Simulation summary

compound  symmetry  functional  static dielectric constant  lab value
double perovskite MnNiLu₂O₆  -  r2SCAN+U, with HSE06's ε∞  16.4  -
rhombohedral ordered Mg₀.₈Zn₀.₂Se  R3m, rhombohedral  HSEsol  7.2  -
rhombohedral CuLuO₂  R3̄m, rhombohedral  r2SCANh  9.9  -
Gd3AsO7  Pnma  r2SCAN, with HSE06's ε∞  20.2  -
tetragonal Sr₂OTe  P4/nmm, tetragonal  HSEsol  12.3  -
tetragonal TaGaSr₂O₆  I4/m, tetragonal  r2SCANh  25.7  Sr(Ga0.5Ta0.5)O3 (alloy, cubic): static permittivity = 26.9
rhombohedral HfMgO₃  R3̄, rhombohedral  PBE0  13.8  -
triclinic V₉Sc₇O₂₄  P1, triclinic  r2SCAN+U, with HSE06's ε∞  14.2  -
monoclinic PdMnO₄  P2₁/c, monoclinic  r2SCAN, with PBEsol+U's ε∞  30.4  -
monoclinic Mg₂Ge₃O₈  C2/m, monoclinic  r2SCAN meta-GGA  9.3  -
hexagonal GaLuO₃  P6₃cm, hexagonal  r2SCAN+rVV10  11.9  -
Mg3Nb2O8  I41/a  r2SCAN meta-GGA  27.8  -